{"formula": "Al2GaBNP3", "sg": "Amm2", "case": "neutral B interstitial, 32-atom cell, from the pure elements", "xc": "MACE-MPA-0 (machine-learned potential)", "defect formation energy [eV]": 0.85}
{"formula": "CaTaO3", "sg": "Pm-3m", "case": "neutral Ca vacancy, 40-atom cell, from the pure elements", "xc": "DFT-PBE", "remark": "doubtful", "defect formation energy [eV]": -0.16}
{"formula": "Ga3AsSb2", "sg": "P3m1", "case": "(11-20) surface plane, 4.2 Å film", "xc": "DFT-PBEsol", "valence band maximum below the vacuum level [eV]": 4.96}
{"formula": "B6Sb5N", "sg": "P31m", "case": "cadmium atom occupying a boron lattice site (site 3 of 3), 1 in 18", "xc": "DFT-PBE", "remark": "doubtful: the moment doesn't fit the electron count, so bands are partly filled on this k-mesh", "total magnetization of the cell [μ_B]": 0.672, "largest local spin magnetic moment μ_spin [μ_B]": 0.049}
{"formula": "Zr3CN", "sg": "R-3", "case": "(0001) surface, 5.3 Å film", "xc": "DFT-PBEsol", "density of states within about 0.2 eV of the Fermi energy [states/eV per atom]": 0.777}
{"formula": "SiO2", "sg": "I-4m2", "case": "neutral oxygen monovacancy (site 2 of 3), 30-atom cell", "xc": "DFT-PBEsol", "average outward displacement of the defect's nearest neighbors [Å]": -0.177, "largest host-atom relaxation distance [Å]": 0.203}
{"formula": "hexagonal diamond Sn", "sg": "P6_3/mmc", "case": "(0001) surface plane, 7.6 Å film, hydrogen-capped", "xc": "DFT (LDA)", "conduction band minimum below the vacuum level [eV]": 4.51}
{"formula": "PtMo3Te2Se6", "sg": "Pm", "xc": "rVV10", "remark": "doubtful: the cell and its end members may not have kept one structure", "enthalpy of mixing ΔH_mix from the Pmm2 end members PtMo3Te8 and PtMo3Se8 [meV per atom]": -13.72}